{"formula": "γ-InSe", "sg": "R3m", "case": "neutral In vacancy (V_In)", "xc": "r2SCAN+rVV10", "change of the net moment by a vacancy [μB]": 0.00}
{"formula": "rhombohedral Ti2MoN3", "sg": "R-3m", "xc": "DFT-r2SCAN", "volume [Å³/atom]": 9.7}
{"formula": "Y2AlIrMo2O12", "sg": "P21", "xc": "DFT-r2SCAN", "formation energy [eV/atom]": -2.62}
{"formula": "trigonal Ta2Pt2C(0001) slab", "sg": "P-3m1", "xc": "DFT-r2SCAN", "work function [eV]": 4.30}
{"formula": "orthorhombic V6O11F", "sg": "Amm2", "xc": "DFT-r2SCAN", "shear modulus [GPa]": 106, "Young's modulus [GPa]": 272}
{"formula": "tetragonal Ba3Ga2O6", "sg": "I4/mmm", "xc": "DFT-r2SCAN", "formation energy [eV/atom]": -2.54}
{"formula": "orthorhombic CaAgGe", "sg": "Pnma", "xc": "DFT-r2SCAN", "volume [Å³/atom]": 21.5}
{"formula": "tetragonal BaHfBi", "sg": "I4/mmm", "xc": "r2SCAN+rVV10", "remark": "the magnetic order is undecided", "largest atomic moment [μB]": 0.28, "magnetisation [T]": 0.00, "size of the spin polarisation at Fermi level [%]": 0.00}
{"formula": "trigonal Ni(IO3)2", "sg": "P3", "xc": "r2SCAN+U", "formation energy [eV/atom]": -0.60, "experimental value": "Ni(IO3)2 (phase not stated): formation enthalpy = -521 kJ/mol (298 K)"}
{"formula": "tetragonal CdZn3Sn4N8", "sg": "P-4m2", "xc": "DFT-HSE06", "calculated band gap [eV]": 0.91}
{"formula": "triclinic Mo2Sb2O11", "sg": "P-1", "xc": "DFT-HSE06", "calculated band gap [eV]": 2.62}
{"formula": "orthorhombic LiBiO3", "sg": "Pnna", "xc": "DFT-HSE06", "calculated band gap [eV]": 2.28, "experimental value": "LiBiO3 (Pccn): optical gap = 1.7 eV (diffuse reflectance)"}
{"formula": "rhombohedral LaBiAl2O6", "sg": "R3", "xc": "DFT-HSE06", "strongest infrared line in HSE06 [cm⁻¹]": 397, "strength of the strongest infrared line in HSE06 [km/mol per formula unit]": 3087, "strength per volume of all the infrared lines in HSE06 [km/mol per Å³]": 92.73, "share of the strongest infrared line in the strength of all, in HSE06 [%]": 31, "highest vibration at Γ, without the longitudinal shift, in HSE06 [cm⁻¹]": 761}
{"formula": "monoclinic GaAl4As5", "sg": "P2_1", "xc": "DFT-HSE06", "calculated least direct gap [eV]": 2.31, "calculated band gap with spin-orbit coupling [eV]": 2.05}
{"formula": "tetragonal TiV19O20", "sg": "I4", "xc": "r2SCAN+U", "formation energy [eV/atom]": -2.13}
{"formula": "Cd2TiSn2O8", "sg": "C2/m", "case": "(100) surface", "xc": "DFT-r2SCAN", "ionization potential [eV]": 5.93}
{"formula": "barium tetragermanate-type BaSi4O9", "sg": "P321", "case": "ion: Cu, by: interstitial, directions: 1", "xc": "a search for hops corrected in HSE06 (with a learned potential, which alone relaxed some or all structures)", "migration barrier for interstitial Cu along the easiest path, by HSE06 [eV]": 1.30}
{"formula": "cubic Si2O3Cl2", "sg": "I2_13", "xc": "r2SCAN+rVV10", "magnetic moment [μB/atom]": 0.00}
{"formula": "rhombohedral Pb3Bi2S6", "sg": "R-3m", "xc": "r2SCAN+rVV10", "density [g/cm³]": 7.10, "energy above competing phases [meV/atom]": 21, "cohesive energy [eV/atom]": 3.52, "experimental value": "Pb3Bi2S6 (lillianite, Cmcm): density = 7.14 g/cm³"}
{"formula": "triclinic Zn17Ti15N32(010) slab", "sg": "P1", "xc": "DFT-r2SCAN", "surface energy [J/m2]": 1.68}
{"formula": "rhombohedral Ti2TaSn2C2", "sg": "R-3m", "xc": "DFT-r2SCAN", "volume [Å³/atom]": 15.1}
{"formula": "tetragonal LiCu4O5", "sg": "I4/m", "case": "NM calculation", "xc": "DFT-r2SCAN", "formation energy [eV/atom]": -0.85}
{"formula": "orthorhombic GeTa4Te4", "sg": "Pbam", "xc": "r2SCAN+rVV10", "bulk modulus [GPa]": 31}
{"formula": "cubic Y4As3Te", "sg": "Pm-3m", "xc": "DFT-r2SCAN", "shear modulus [GPa]": 53, "Young's modulus [GPa]": 130}
{"formula": "orthorhombic CaSc2O4(001) slab", "sg": "Pnma", "xc": "DFT-r2SCAN", "surface energy [J/m2]": 1.20}
{"formula": "tetragonal GaTiTe", "sg": "P4/nmm", "xc": "DFT-r2SCAN", "shear modulus [GPa]": 59, "Young's modulus [GPa]": 142}
{"formula": "orthorhombic ScIn2GaN4", "sg": "Pmn2_1", "xc": "G0W0 with spin-orbit coupling", "calculated band gap [eV]": 2.68}
{"formula": "cubic Sc3SbTe3", "sg": "Pm-3m", "xc": "r2SCAN+rVV10", "volume [Å³/atom]": 28.0}
{"formula": "triclinic Sr4Ag6HgCd(AsO4)6", "sg": "P-1", "xc": "r2SCANh", "volume [Å³/atom]": 14.6}
{"formula": "triclinic Li12Cu5MgAl15Se7S25", "sg": "P1", "case": "neutral Al vacancy (V_Al), Al-rich", "xc": "DFT-r2SCAN", "formation energy [eV]": 3.76}
{"formula": "cubic Ag", "sg": "Fm-3m", "xc": "r2SCAN+rVV10", "density [g/cm³]": 10.58, "energy above competing phases [meV/atom]": 2, "cohesive energy [eV/atom]": 3.17, "states at Fermi level [per eV per atom]": 0.25, "experimental value": "density = 10.5 g/cm³ (cubic close-packed), cohesive energy = 3 eV per atom (heat of atomization)"}
{"formula": "tetragonal CdZn3Be4Se8", "sg": "P-42m", "xc": "DFT-r2SCAN", "shear modulus [GPa]": 36, "Young's modulus [GPa]": 92}